compound & space group & method & remark & net magnetization [μB per atom] \\
\hline
Ca$_{4}$NdV$_{3}$O$_{13}$ & P$\bar{3}$ & r2SCAN+U & 4f moments left out & 0.00 \\